First-principles data

Within DFT-PBEsol, W2HfSnS8 (C2/m) (remark: doubtful: the cell and its end members may not have kept one structure) is found to have an alloy formation enthalpy from the Imma parent compounds WSnS4 and WHfS4 of -8.398 meV per atom.